Computed values

Ge3Si (space group R3m), Sb substituting for Ge (next to 4 Ge), 1 in 48 by r²SCAN (remark: doubtful) -> substitution energy E_sub 0.94 eV
PbCdSeTe (space group R3m), point defect Sb_Se, 1/7 substitution by GGA-PBEsol -> substitution energy E_sub 1.29 eV
NaInS₂ (space group R-3m), point defect Cl_S, 1/14 substitution by GGA-PBEsol -> substitution energy E_sub -0.04 eV
GeCu₂O₄ (space group Fddd), point defect Sb_Cu, 1/8 substitution by PET-OMat-S (machine-learned potential) -> substitution energy E_sub -0.24 eV
Ti2InN (space group P63/mmc), C substituting for N, 1 in 8 by GGA-PBEsol -> substitution energy E_sub 1.71 eV
ordered Sc₀.₅In₀.₂₅Ga₀.₂₅N (space group P2₁/m), point defect Ti_Ga, 1/4 substitution by SevenNet-0+D3(BJ) (machine-learned potential) -> substitution energy E_sub -3.06 eV
Pb3S2Se (space group I4/mmm), Cl substituting for Se, 1 in 5 by MACE-MPA-0 (machine-learned potential) -> substitution energy E_sub -0.56 eV
Ti₃HfCN₃ (space group R3m), point defect Bi_Hf, 1/4 substitution by GGA-PBE (remark: doubtful: it includes the strain energy of another functional's geometry) -> substitution energy E_sub 8.29 eV
Ti₃Ta₃Al₂C₄ (space group P3m1), point defect Ga_Al (next to 6 Al and 6 Ta), 1/8 substitution by PET-OMat-S (machine-learned potential) -> substitution energy E_sub 0.05 eV
pseudocubic cadmium indium selenide, point defect S_Se, 1/16 substitution by GGA-PBEsol -> substitution energy E_sub -0.08 eV
LaYO₃ (lanthanum yttriate) (space group P-3m1), point defect N_O (next to 4 Y), 1/18 substitution by r2SCAN+D3(BJ)-ATM (remark: doubtful: it includes the strain energy of another functional's geometry) -> substitution energy E_sub 5.81 eV
Mg₃SbBi (space group P3m1), point defect In_Mg (next to 3 Bi and 3 Sb), biaxial ε∥ = -0.8% on (0001), doping level 1/18 by GGA-PBEsol -> substitution energy E_sub 0.94 eV
YNi₅ (space group P6/mmm), point defect Sr_Y, 1/6 substitution by r²SCAN (remark: doubtful: it includes the strain energy of another functional's geometry) -> substitution energy E_sub 2.00 eV
TaMoS₄ (space group P-6m2), point defect P_S (next to 3 Mo), 1/16 substitution by PBE+D3(BJ) -> substitution energy E_sub 1.76 eV
Sn2S3Se (space group Imm2), Cl substituting for Se, 1 in 4 by GGA-PBEsol -> substitution energy E_sub -0.70 eV
Ge (germanium) (space group P-3m1), point defect In_Ge, biaxial ε∥ = -2% on (0001), doping level 1/36 by rev-vdW-DF2 (remark: doubtful: it includes the strain energy of another functional's geometry) -> substitution energy E_sub 0.74 eV
ordered Si₀.₅Ge₂.₅N₄ (space group Pm), point defect Al_Ge (site 3 of 5), 1/10 substitution by GGA-PBEsol -> substitution energy E_sub -1.03 eV
Y₂CN₃Br (space group Cmmm), point defect Ge_N (next to 4 Y), 1/12 substitution by GGA-PBEsol (remark: doubtful: it includes the strain energy of another functional's geometry) -> substitution energy E_sub 6.55 eV
W3MoO12 (space group Pmm2), Nb substituting for W (site 2 of 2), 1 in 6 by GGA-PBEsol -> substitution energy E_sub -0.01 eV
Ga3AlN3P (space group P3m1), O substituting for N (next to 1 Al and 3 Ga), 1 in 12 by MACE-MPA-0 (machine-learned potential) -> substitution energy E_sub -1.89 eV
RbZn₄As₃ (space group P4/mmm), point defect O_As (8-fold site), 1/12 substitution by r²SCAN (remark: doubtful) -> substitution energy E_sub -0.97 eV
PbGe₇ (space group Pmm2), point defect Sb_Ge (site 4 of 5), 1/28 substitution by GGA-PBEsol -> substitution energy E_sub 0.47 eV
LaCu₂InO₄ (space group P-1), point defect Hg_In, 1/4 substitution by PW91 (remark: doubtful: it includes the strain energy of another functional's geometry) -> substitution energy E_sub 3.05 eV
CoAgAl4 (space group R-3m), Pd substituting for Co, 1 in 4 by LDA (remark: doubtful: it includes the strain energy of another functional's geometry) -> substitution energy E_sub -0.85 eV